rhombohedral Ag$_{6}$VF$_{12}$ (space group R-3, No. 148), (01-12) surface; DFT (r2SCAN); workfunction 6.45 eV
C2S7Cl6 (space group P-1); r2SCAN+D4; mass per unit volume 2.01 g/cm³; signed distance to the hull of all other phases (positive above) 99 meV atom⁻¹